InGaZnO$_{4}$ quenched into the amorphous state at 270 K ps⁻¹, O atom (of those within 4 Å) whose 1s level changes most at an O vacancy (charge +2) by r2SCAN with half a core hole (remark: such values missed their lab check; a learned potential made the glass; some sites aren't minima in HSE06; some sites include a lasting rearrangement of the glass) → centroid of the O K-edge absorption (over 528 to 548 eV, with 1 eV broadening, calibrated to ZnO's measured peak, mean over the 4 sites where it's bonded to 2 In and 1 Ga) 538.60 eV, centroid of the O K-edge absorption (over 528 to 548 eV, with 1 eV broadening, calibrated to ZnO's measured peak, mean over the 3 sites where it's bonded to 2 In and 2 Zn) 538.61 eV, centroid of the O K-edge absorption (over 528 to 548 eV, with 1 eV broadening, calibrated to ZnO's measured peak, mean over the 6 sites where it's bonded to 1 In and 2 Ga) 538.84 eV, centroid of the O K-edge absorption (over 528 to 548 eV, with 1 eV broadening, calibrated to ZnO's measured peak, mean over the 5 sites where it's bonded to 1 In, 1 Ga and 2 Zn) 538.75 eV, shift of the onset of the O K-edge absorption (relative to the same atom without the defect, mean over 34 sites) -0.12 eV, shift of the onset of the O K-edge absorption (relative to the same atom without the defect, lowest of 34 sites) -1.53 eV
amorphous In-Ga-Zn-O (In:Ga:Zn = 4:1:1), random O atom, defect-free by r2SCAN with a full core hole (remark: such values missed their lab check; a learned potential made the glass) → centroid of the O K-edge absorption (over 528 to 548 eV, with 1 eV broadening, calibrated to ZnO's measured peak, mean over 56 sites) 538.33 eV, centroid of the O K-edge absorption (over 528 to 548 eV, with 1 eV broadening, calibrated to ZnO's measured peak, lowest of 56 sites) 537.66 eV, centroid of the O K-edge absorption (over 528 to 548 eV, with 1 eV broadening, calibrated to ZnO's measured peak, highest of 56 sites) 539.00 eV, scatter (1σ) of the centroid of the O K-edge absorption (over 56 sites) 0.30 eV, centroid of the O K-edge absorption (over 528 to 548 eV, with 1 eV broadening, calibrated to ZnO's measured peak, mean over the 9 sites where it's bonded to 2 In and 1 Ga) 538.38 eV